monoclinic CaS2O7 in P21/c; HSE06; calculated band gap E_g 7.75 eV